[SevenNet-l3i5 (machine-learned potential)] tetragonal Pd8In2Se [P4/mmm, #123], under +6.75% shear between [100] and [001]: strain energy Es = 11.49 meV per atom, shear stress component = 3.292 GPa
[rSCAN] hexagonal IrCo [P63/mmc, #194] (remark: not the ground state; doubtful: the k-mesh, or the interpolation on it, may be too coarse): electronic density of states near the Fermi level (within about 0.2 eV) = 0.850 states/eV per atom, avg. Fermi velocity vF = 3.883 10⁵ m/s, spin polarization near EF = -51.49 %
[PET-OMat-S (machine-learned potential)] hexagonal Au2AlSn [P-6m2, #187], [0001] axis strained uniaxially by -2.25%: lowest Γ-point phonon frequency excluding acoustic modes (imaginary reported as negative) = 36.30 cm-1
[PET-OMat-S (machine-learned potential)] monoclinic Au3CuSn4 [P2/m, #10] (remark: without LO-TO splitting): maximum zone-center phonon frequency (no LO-TO splitting) = 182 cm-1
[DFT (PBEsol)] Mg3P2 [P-3m1]: reciprocal of the direction-averaged inverse hole effective mass = 0.297 m₀, G_VRH = 30.24 GPa, Hill-averaged Young's modulus = 78.44 GPa, elastic stiffness constant C11 = 118.1 GPa, elastic stiffness constant C12 = 55.70 GPa
[PET-OMAD-S+D3(BJ) (machine-learned potential)] rhombohedral GaScN2 [R-3m, #166]: volume per atom = 10.1 Å^3/atom
[DFT (PBEsol)] TaMoTe4, atomically thin sheet: work function Φ = 4.82 eV
[WC] hexagonal SnC [P63mc, #186], +3% strain along [1-100], no Poisson relaxation: reciprocal of the direction-averaged inverse hole effective mass = 0.164 m₀, strain energy Es = 10.91 meV per atom, σ (uniaxial, tension positive) = 6.962 GPa